Crystal, Symmetry, Theory, Repulsive spin-fluctuation interaction strength μ_s
Co2CaB2, #139, DFT-LDA, 0.03